Simulation summary

| formula | symmetry | case | functional | remark | result |
|---|---|---|---|---|---|
| Ta2AlC | P63/mmc | F trapped at a vacancy of Al, F next to 2 Al and 2 Ta | r2SCAN | - | shortest fluorine-aluminum distance 2.04 Å; shortest fluorine-tantalum distance 2.25 Å; off-center displacement of F from the vacancy at the nearest ideal Al site 1.75 Å |
| F at the Σ3(111)[1-10] coherent twin boundary in fcc Al | - | substitutional (Al replaced), solute loading 2.89 atoms per nm² | r2SCAN | the solute's site lies off the boundary plane | minimum F-Al internuclear distance 1.94 Å; change in grain boundary normal expansion with respect to the clean boundary 0.10 Å |